UBr2F [R3m] by r2SCAN+rVV10 shifted to the HSE06 gap => theoretical blueshift of the absorption onset from the bandgap 0.29 eV, absorption threshold for vertical transitions at α = 10 μm⁻¹ 2.92 eV, coefficient of direct absorption for 589 nm light 0.00 per μm, limiting efficiency of a 0.5-micrometre-thick solar cell based on the direct absorption spectrum 10.0 %
calcium manganese titanium oxide (Ca8Mn5Ti3O24) [P4/mmm, No. 123] by r2SCAN+U shifted to the HSE06 gap => theoretical blueshift of the absorption onset from the bandgap 0.67 eV, absorption threshold for vertical transitions at α = 10 μm⁻¹ 2.96 eV, coefficient of direct absorption for 589 nm light 0.00 per μm, limiting efficiency of a 0.5-micrometre-thick solar cell based on the direct absorption spectrum 8.1 %
potassium lithium plutonium selenide (K2Li2PuSe4) [C2/m, No. 12] by r2SCAN+rVV10 shifted to the HSE06 gap => theoretical blueshift of the absorption onset from the bandgap 0.24 eV, absorption threshold for vertical transitions at α = 10 μm⁻¹ 2.14 eV, coefficient of direct absorption for 589 nm light 8.4 per μm, limiting efficiency of a 0.5-micrometre-thick solar cell based on the direct absorption spectrum 23.8 %
SnGe6Se8 [R-3, No. 148] by r2SCAN+rVV10 shifted to the HSE06 gap => theoretical blueshift of the absorption onset from the bandgap 0.15 eV, absorption threshold for vertical transitions at α = 10 μm⁻¹ 1.48 eV, coefficient of direct absorption for 589 nm light 21 per μm, limiting efficiency of a 0.5-micrometre-thick solar cell based on the direct absorption spectrum 25.0 %
Cs3TeF8 [I-42m, No. 121] by r2SCAN shifted to the HSE06 gap => theoretical blueshift of the absorption onset from the bandgap 0.09 eV, absorption threshold for vertical transitions at α = 10 μm⁻¹ 1.51 eV, coefficient of direct absorption for 589 nm light 0.00 per μm, limiting efficiency of a 0.5-micrometre-thick solar cell based on the direct absorption spectrum 6.5 %
lead lutetium sulfide (PbLu2S4) [Pnma, No. 62] by r2SCAN shifted to the HSE06 gap+SOC => theoretical blueshift of the absorption onset from the bandgap 0.42 eV, absorption threshold for vertical transitions at α = 10 μm⁻¹ 3.28 eV, coefficient of direct absorption for 589 nm light 0.00 per μm, limiting efficiency of a 0.5-micrometre-thick solar cell based on the direct absorption spectrum 4.7 %
sodium lead arsenide (NaPbAs) [P6_3mc, No. 186] by r2SCAN+rVV10 shifted to the HSE06 gap => theoretical blueshift of the absorption onset from the bandgap 0.63 eV, absorption threshold for vertical transitions at α = 10 μm⁻¹ 1.82 eV, coefficient of direct absorption for 589 nm light 26 per μm, limiting efficiency of a 0.5-micrometre-thick solar cell based on the direct absorption spectrum 2.3 %
BaIn2ThTe4 [P2/m] by r2SCAN shifted to the HSE06 gap+SOC => theoretical blueshift of the absorption onset from the bandgap 0.86 eV, absorption threshold for vertical transitions at α = 10 μm⁻¹ 1.93 eV, coefficient of direct absorption for 589 nm light 13 per μm, limiting efficiency of a 0.5-micrometre-thick solar cell based on the direct absorption spectrum 5.5 %